An O atom (bonded to 2 In and 2 Zn; 2.64 Å from the defect) at interstitial H (charge -1; as H on metal; nearest metals In at 2.0 Å, In at 2.1 Å, Zn at 2.4 Å, Zn at 2.6 Å and Zn at 2.7 Å) in amorphous indium-zinc oxide (1:3 In:Zn) was studied in r2SCAN (remark: not checked against measurements; a learned potential made the glass; usually not the lowest form at this charge; without the cell's charged background, about 0.2 eV higher per unit of positive charge; with the core hole its sign may differ), where its initial-state O 1s core-level binding energy shift relative to the O average in the defect-free film equals -0.26 eV and its initial-state ΔBE(O 1s) vs. the same atom without the defect equals -0.29 eV.

An O atom (bonded to 2 In and 2 Zn; 3.23 Å from the defect) at interstitial H (charge +1; as a hydroxyl; nearest metals In at 2.6 Å, In at 2.7 Å, Zn at 2.9 Å, In at 3.2 Å and In at 3.3 Å) in a-In–Ga–Zn–O with cation ratio In:Ga:Zn = 4:2:3 was studied in r2SCAN (remark: not checked against measurements; a learned potential made the glass; without the cell's charged background, about 0.2 eV higher per unit of positive charge; with the core hole its sign may differ), where its initial-state O 1s core-level binding energy shift relative to the O average in the defect-free film equals 0.51 eV and its initial-state ΔBE(O 1s) vs. the same atom without the defect equals 0.44 eV.

An O atom (bonded to 4 In; 2.67 Å from the defect) at an O vacancy holding one H (charge +1; as H on metal; the missing O was bonded to 3 In and 1 Zn; nearest metals In at 2.0 Å, Zn at 2.5 Å, In at 2.6 Å, In at 2.8 Å and In at 3.0 Å) in amorphous indium-zinc oxide (5:1 In:Zn) was studied in r2SCAN (remark: not checked against measurements; a learned potential made the glass; without the cell's charged background, about 0.2 eV higher per unit of positive charge; with the core hole its sign may differ), where its initial-state O 1s core-level binding energy shift relative to the O average in the defect-free film equals 0.64 eV and its initial-state ΔBE(O 1s) vs. the same atom without the defect equals 0.03 eV.

Within r2SCAN, an O atom (of a hydroxyl; neighbours In at 2.23 Å (which has 6 O), In at 2.25 Å (6 O), In at 2.36 Å (6 O); H at 0.989 Å; 0.99 Å from the defect) at interstitial H (charge +1; as a hydroxyl; nearest metals In at 2.6 Å, In at 2.7 Å, In at 2.8 Å, In at 2.9 Å and In at 3.0 Å) in amorphous indium-gallium oxide (3:1 In:Ga) (remark: not checked against measurements; a learned potential made the glass; includes a lasting rearrangement of the glass; without the cell's charged background, about 0.2 eV higher per unit of positive charge; with the core hole its sign may differ) is found to have an initial-state O 1s core-level binding energy shift relative to the O average in the defect-free film of 0.60 eV and an initial-state ΔBE(O 1s) vs. the same atom without the defect of 0.80 eV.

An O atom (bonded to 1 In and 3 Zn; 3.09 Å from the defect) at an O vacancy holding two H (charge +2; as one H on metal and a hydroxyl; the missing O was bonded to 2 In and 2 Zn; nearest metals In at 2.0 Å, Zn at 2.5 Å, In at 2.8 Å, Zn at 3.1 Å and Zn at 3.5 Å) in a-In–Ga–Zn–O with cation ratio In:Ga:Zn = 1:1:2 was studied in r2SCAN (remark: not checked against measurements; a learned potential made the glass; without the cell's charged background, about 0.2 eV higher per unit of positive charge; with the core hole its sign may differ), where its initial-state O 1s core-level binding energy shift relative to the O average in the defect-free film equals 0.51 eV and its initial-state ΔBE(O 1s) vs. the same atom without the defect equals 0.49 eV.

An O atom (bonded to 1 In, 1 Ga and 2 Zn; 2.80 Å from the defect) at an O vacancy (charge 0; the missing O was bonded to 1 In, 1 Ga and 2 Zn; nearest metals Zn at 1.7 Å, Ga at 1.8 Å, Zn at 2.3 Å, In at 2.4 Å and Zn at 2.9 Å) in amorphous InGaZnO4 (cooled at 3 K/ps) was studied in r2SCAN (remark: not checked against measurements; a learned potential made the glass; with the core hole its sign may differ), where its initial-state O 1s core-level binding energy shift relative to the O average in the defect-free film equals 0.66 eV and its initial-state ΔBE(O 1s) vs. the same atom without the defect equals 0.35 eV.

An O atom (bonded to 2 In, 1 Ga and 1 Zn; 2.82 Å from the defect) at an O vacancy holding one H (charge +1; as H on metal; the missing O was bonded to 1 In, 1 Ga and 2 Zn; nearest metals Zn at 2.0 Å, Zn at 2.0 Å, In at 2.5 Å, Ga at 2.9 Å and Ga at 3.2 Å) in a-In–Ga–Zn–O with cation ratio In:Ga:Zn = 3:1:2 was studied in r2SCAN (remark: not checked against measurements; a learned potential made the glass; without the cell's charged background, about 0.2 eV higher per unit of positive charge; with the core hole its sign may differ), where its initial-state O 1s core-level binding energy shift relative to the O average in the defect-free film equals 0.18 eV and its initial-state ΔBE(O 1s) vs. the same atom without the defect equals -0.03 eV.

Within r2SCAN, an O atom (bonded to 3 In; 3.30 Å from the defect) at interstitial H (charge -1; as a hydroxyl; nearest metals In at 2.7 Å, In at 2.8 Å, In at 2.9 Å, Ga at 2.9 Å and Zn at 3.1 Å) in a-In–Ga–Zn–O with cation ratio In:Ga:Zn = 3:1:1 (remark: not checked against measurements; a learned potential made the glass; it may ionize in a larger cell; metals trap two of the electrons, and in HSE06 such forms are almost never as stable as charge +1; includes a lasting rearrangement of the glass; without the cell's charged background, about 0.2 eV higher per unit of positive charge; with the core hole its sign may differ) is found to have an initial-state O 1s core-level binding energy shift relative to the O average in the defect-free film of -0.56 eV and an initial-state ΔBE(O 1s) vs. the same atom without the defect of -0.49 eV.

Within r2SCAN, an O atom (bonded to 2 In, 1 Ga and 1 Zn; to 1 In, 1 Ga and 1 Zn without the defect; 3.89 Å from the defect) at interstitial H (charge -1; as H on metal; nearest metals Zn at 1.7 Å, In at 1.8 Å, Ga at 2.8 Å, In at 3.2 Å and Zn at 3.2 Å) in amorphous In-Ga-Zn oxide (In:Ga:Zn = 1:3:2) (remark: not checked against measurements; a learned potential made the glass; the structure isn't a minimum in HSE06; usually not the lowest form at this charge; without the cell's charged background, about 0.2 eV higher per unit of positive charge; with the core hole its sign may differ) is found to have an initial-state O 1s core-level binding energy shift relative to the O average in the defect-free film of -0.06 eV and an initial-state ΔBE(O 1s) vs. the same atom without the defect of -0.10 eV.

An O atom (bonded to 1 In and 3 Zn; 3.55 Å from the defect) at interstitial H (charge -1; as a hydroxyl; nearest metals Ga at 2.4 Å, Zn at 2.5 Å, Zn at 2.5 Å, In at 2.5 Å and Zn at 2.6 Å) in a-In–Ga–Zn–O with cation ratio In:Ga:Zn = 2:1:3 was studied in r2SCAN (remark: not checked against measurements; a learned potential made the glass; it may ionize in a larger cell; metals trap two of the electrons, and in HSE06 such forms are almost never as stable as charge +1; includes a lasting rearrangement of the glass; without the cell's charged background, about 0.2 eV higher per unit of positive charge; with the core hole its sign may differ), where its initial-state O 1s core-level binding energy shift relative to the O average in the defect-free film equals -0.12 eV and its initial-state ΔBE(O 1s) vs. the same atom without the defect equals 0.16 eV.

An O atom (bonded to 3 In; 2.65 Å from the defect) at interstitial H (charge +1; as a hydroxyl; nearest metals In at 2.7 Å, In at 2.7 Å, In at 2.7 Å, In at 2.8 Å and In at 2.9 Å) in In2O3 in the amorphous phase was studied in r2SCAN (remark: not checked against measurements; a learned potential made the glass; without the cell's charged background, about 0.2 eV higher per unit of positive charge; with the core hole its sign may differ), where its initial-state O 1s core-level binding energy shift relative to the O average in the defect-free film equals -0.32 eV and its initial-state ΔBE(O 1s) vs. the same atom without the defect equals 0.08 eV.

Within r2SCAN, an O atom (neighbours Ga at 1.93 Å (which has 4 O), In at 2.16 Å (6 O), In at 2.18 Å (5 O), In at 2.41 Å (6 O)) in a-In–Ga–Zn–O with cation ratio In:Ga:Zn = 2:3:1 (defect-free, quenched sample 2) (remark: not checked against measurements; a learned potential made the glass) is found to have an initial-state O 1s core-level binding energy shift relative to the O average in the defect-free film of 0.28 eV.

An O atom (bonded to 2 In and 2 Zn; 3.75 Å from the defect) at an O vacancy (charge +2; the missing O was bonded to 2 In and 1 Zn; nearest metals Zn at 2.0 Å, In at 2.4 Å, In at 2.5 Å, In at 3.4 Å and In at 3.5 Å) in amorphous In-Ga-Zn oxide (In:Ga:Zn = 5:1:3) was studied in r2SCAN (remark: not checked against measurements; a learned potential made the glass; without the cell's charged background, about 0.2 eV higher per unit of positive charge; with the core hole its sign may differ), where its initial-state O 1s core-level binding energy shift relative to the O average in the defect-free film equals 0.28 eV and its initial-state ΔBE(O 1s) vs. the same atom without the defect equals -0.07 eV.

An O atom (bonded to 2 In and 1 Ga; 2.61 Å from the defect) at an O vacancy holding two H (charge 0; as two H on metals; the missing O was bonded to 2 Ga and 1 Zn; nearest metals Ga at 1.9 Å, Zn at 1.9 Å, Ga at 2.2 Å, Ga at 2.8 Å and In at 3.6 Å) in a-In–Ga–Zn–O with cation ratio In:Ga:Zn = 2:1:1 was studied in r2SCAN (remark: not checked against measurements; a learned potential made the glass; includes a lasting rearrangement of the glass; with the core hole its sign may differ), where its initial-state O 1s core-level binding energy shift relative to the O average in the defect-free film equals -0.17 eV and its initial-state ΔBE(O 1s) vs. the same atom without the defect equals 0.16 eV.

An O atom (bonded to 2 In and 2 Zn; 2.72 Å from the defect) at an O vacancy (charge 0; the missing O was bonded to 2 In and 2 Zn; nearest metals In at 1.5 Å, Zn at 1.9 Å, In at 2.6 Å, Zn at 3.0 Å and Zn at 3.0 Å) in amorphous indium-zinc oxide (1:2 In:Zn) was studied in r2SCAN (remark: not checked against measurements; a learned potential made the glass; with the core hole its sign may differ), where its initial-state O 1s core-level binding energy shift relative to the O average in the defect-free film equals 0.75 eV and its initial-state ΔBE(O 1s) vs. the same atom without the defect equals -0.01 eV.

Within r2SCAN, an O atom (bonded to 4 In; 2.87 Å from the defect) at interstitial H (charge -1; as H on metal; nearest metals In at 1.8 Å, In at 2.1 Å, Ga at 2.9 Å, In at 3.6 Å and In at 3.7 Å) in a-In–Ga–Zn–O with cation ratio In:Ga:Zn = 10:1:1 (remark: not checked against measurements; a learned potential made the glass; usually not the lowest form at this charge; without the cell's charged background, about 0.2 eV higher per unit of positive charge; with the core hole its sign may differ) is found to have an initial-state O 1s core-level binding energy shift relative to the O average in the defect-free film of 0.04 eV and an initial-state ΔBE(O 1s) vs. the same atom without the defect of 0.05 eV.

Within r2SCAN, an O atom (bonded to 1 In and 2 Zn; 2.82 Å from the defect) at an O vacancy holding one H (charge -1; as H on metal; the missing O was bonded to 2 In and 1 Zn; nearest metals In at 1.9 Å, Zn at 2.1 Å, In at 2.2 Å, In at 3.2 Å and Zn at 3.6 Å) in amorphous In-Zn oxide (In:Zn = 1:1) (remark: not checked against measurements; a learned potential made the glass; the structure isn't a minimum in HSE06; it may ionize in a larger cell; metals trap two of the electrons, and in HSE06 such forms are almost never as stable as charge +1; without the cell's charged background, about 0.2 eV higher per unit of positive charge; with the core hole its sign may differ) is found to have an initial-state O 1s core-level binding energy shift relative to the O average in the defect-free film of -0.23 eV and an initial-state ΔBE(O 1s) vs. the same atom without the defect of 0.13 eV.

An O atom (bonded to 3 In and 1 Zn; 3.65 Å from the defect) at an O vacancy holding one H (charge +1; as H on metal; the missing O was bonded to 1 In, 1 Ga and 1 Zn; nearest metals Ga at 1.7 Å, Zn at 1.9 Å, In at 2.9 Å, Zn at 3.5 Å and Ga at 3.5 Å) in a-In–Ga–Zn–O with cation ratio In:Ga:Zn = 1:2:1 was studied in r2SCAN (remark: not checked against measurements; a learned potential made the glass; includes a lasting rearrangement of the glass; without the cell's charged background, about 0.2 eV higher per unit of positive charge; with the core hole its sign may differ), where its initial-state O 1s core-level binding energy shift relative to the O average in the defect-free film equals 0.38 eV and its initial-state ΔBE(O 1s) vs. the same atom without the defect equals 0.10 eV.

Within r2SCAN, an O atom (bonded to 1 Ga and 2 Zn; to 1 Ga and 3 Zn without the defect; 1.61 Å from the defect) at interstitial H (charge +1; as a hydroxyl; nearest metals Zn at 2.4 Å, Ga at 2.6 Å, Ga at 2.6 Å, Zn at 2.8 Å and Zn at 2.8 Å) in amorphous gallium-zinc oxide (5:1 Ga:Zn) (remark: not checked against measurements; a learned potential made the glass; without the cell's charged background, about 0.2 eV higher per unit of positive charge; with the core hole its sign may differ) is found to have an initial-state O 1s core-level binding energy shift relative to the O average in the defect-free film of -0.38 eV and an initial-state ΔBE(O 1s) vs. the same atom without the defect of 0.08 eV.

An O atom (bonded to 3 In; 3.20 Å from the defect) at an O vacancy (charge +2; the missing O was bonded to 2 In and 1 Ga; nearest metals In at 2.2 Å, Ga at 2.3 Å, In at 2.6 Å, In at 3.0 Å and Ga at 3.4 Å) in a-In–Ga–Zn–O with cation ratio In:Ga:Zn = 3:2:1 was studied in r2SCAN (remark: not checked against measurements; a learned potential made the glass; without the cell's charged background, about 0.2 eV higher per unit of positive charge; with the core hole its sign may differ), where its initial-state O 1s core-level binding energy shift relative to the O average in the defect-free film equals -0.38 eV and its initial-state ΔBE(O 1s) vs. the same atom without the defect equals -0.23 eV.

An O atom (bonded to 1 In and 2 Zn; to 2 In and 1 Zn without the defect; 3.91 Å from the defect) at an O vacancy holding one H (charge -1; as H on metal; the missing O was bonded to 1 In, 1 Ga and 1 Zn; nearest metals Ga at 1.8 Å, Zn at 2.0 Å, In at 2.5 Å, Zn at 3.0 Å and Zn at 3.3 Å) in a-In–Ga–Zn–O with cation ratio In:Ga:Zn = 2:1:2 was studied in r2SCAN (remark: not checked against measurements; a learned potential made the glass; it may ionize in a larger cell; metals trap two of the electrons, and in HSE06 such forms are almost never as stable as charge +1; includes a lasting rearrangement of the glass; without the cell's charged background, about 0.2 eV higher per unit of positive charge; with the core hole its sign may differ), where its initial-state O 1s core-level binding energy shift relative to the O average in the defect-free film equals -0.60 eV and its initial-state ΔBE(O 1s) vs. the same atom without the defect equals -0.43 eV.

An O atom (bonded to 3 Ga; 2.38 Å from the defect) at an O vacancy (charge +2; the missing O was bonded to 3 Ga; nearest metals Ga at 2.2 Å, Ga at 2.2 Å, Ga at 2.8 Å, Ga at 3.3 Å and Zn at 3.4 Å) in amorphous Ga-Zn oxide (Ga:Zn = 2:1) was studied in r2SCAN (remark: not checked against measurements; a learned potential made the glass; includes a lasting rearrangement of the glass; without the cell's charged background, about 0.2 eV higher per unit of positive charge; with the core hole its sign may differ), where its initial-state O 1s core-level binding energy shift relative to the O average in the defect-free film equals 0.96 eV and its initial-state ΔBE(O 1s) vs. the same atom without the defect equals 0.32 eV.

An O atom (neighbours Ga at 1.78 Å (which has 4 O), Ga at 1.82 Å (3 O); 3.84 Å from the defect) at an O vacancy holding one H (charge -1; as H on metal; the missing O was bonded to 2 Ga and 2 Zn; nearest metals Zn at 1.9 Å, Ga at 2.1 Å, Ga at 2.1 Å, Zn at 2.2 Å and Zn at 3.2 Å) in amorphous gallium-zinc oxide (1:1 Ga:Zn) was studied in r2SCAN (remark: not checked against measurements; a learned potential made the glass; metals trap two of the electrons, and in HSE06 such forms are almost never as stable as charge +1; without the cell's charged background, about 0.2 eV higher per unit of positive charge; with the core hole its sign may differ), where its initial-state O 1s core-level binding energy shift relative to the O average in the defect-free film equals -1.18 eV and its initial-state ΔBE(O 1s) vs. the same atom without the defect equals -1.56 eV.

Within r2SCAN, an O atom (bonded to 2 In and 1 Zn; 3.61 Å from the defect) at an O vacancy holding two H (charge 0; as two H on metals; the missing O was bonded to 4 In; nearest metals In at 2.1 Å, In at 2.2 Å, In at 2.7 Å, In at 3.0 Å and In at 3.5 Å) in amorphous indium-zinc oxide (2:1 In:Zn) (remark: not checked against measurements; a learned potential made the glass; the structure isn't a minimum in HSE06; with the core hole its sign may differ) is found to have an initial-state O 1s core-level binding energy shift relative to the O average in the defect-free film of -0.44 eV and an initial-state ΔBE(O 1s) vs. the same atom without the defect of 0.26 eV.

An O atom (bonded to 1 Ga and 2 Zn; to 2 Ga and 1 Zn without the defect; 3.68 Å from the defect) at interstitial H (charge +1; as a hydroxyl; nearest metals Ga at 2.4 Å, Zn at 2.4 Å, Zn at 2.6 Å, Ga at 3.2 Å and Zn at 3.4 Å) in a-In–Ga–Zn–O with cation ratio In:Ga:Zn = 1:3:6 was studied in r2SCAN (remark: not checked against measurements; a learned potential made the glass; without the cell's charged background, about 0.2 eV higher per unit of positive charge; with the core hole its sign may differ), where its initial-state O 1s core-level binding energy shift relative to the O average in the defect-free film equals 0.03 eV and its initial-state ΔBE(O 1s) vs. the same atom without the defect equals 0.30 eV.

An O atom (bonded to 3 In and 1 Ga; 3.43 Å from the defect) at interstitial H (charge +1; as a hydroxyl; nearest metals In at 2.6 Å, In at 2.6 Å, In at 2.9 Å, In at 3.2 Å and Ga at 3.4 Å) in amorphous In-Ga oxide (In:Ga = 2:1) was studied in r2SCAN (remark: not checked against measurements; a learned potential made the glass; without the cell's charged background, about 0.2 eV higher per unit of positive charge; with the core hole its sign may differ), where its initial-state O 1s core-level binding energy shift relative to the O average in the defect-free film equals 0.67 eV and its initial-state ΔBE(O 1s) vs. the same atom without the defect equals 0.10 eV.